When Ba2BiSbO6 (space group C2/m) is calculated with PBEsol, the formation energy is -2.11 eV/atom. When InGa3N4 (indium gallium nitride) (space group R3m, no. 160) is calculated with r2SCAN, the formation energy is -0.44 eV/atom. When intermetallic Nb3Ru (space group Immm, no. 71) is calculated with RPA@r2SCAN, the formation energy is -0.21 eV/atom. We ran PBEsol on Na2ZrBr6 (sodium zirconium bromide) (space group Fm-3m, no. 225) and found that its formation energy is -1.53 eV/atom.